According to ωB97M-V//r2SCAN+rVV10, the reaction Ge2H6(g) + Cl* → GeH3* + GeH3Cl(g) (exchange with a surface group; the two bonds swap partners) at a surface Si atom on Cl-covered Si(001)-2×1 (2.36 nm² cell) (remark: not checked against measurements) has an adsorption energy before reaction (negative if bound) of -0.27 eV and a reaction energy (from the separated reactants to the separated products, at the best site found) of 0.05 eV.
At the RPBE//r2SCAN+rVV10 level, the etch step (*O)SnF3 + HCl(g) → *OH + SnClF3(g) (HCl breaking the last Sn-O back bond; once the site has reacted with 2 HF; Sn in place of the reacting Si atom; the site also has a dative bond to *OH) on α-cristobalite SiO2(101) surface with 4.9 single silanols/nm² (1.63 nm² supercell) (remark: not checked against measurements) shows an adsorption energy before reaction (negative if bound) of -0.12 eV, a reaction energy (from the separated reactants to the separated products) of -0.53 eV and a reaction energy (from the separated reactants to the separated products, at the best site found) of -0.58 eV.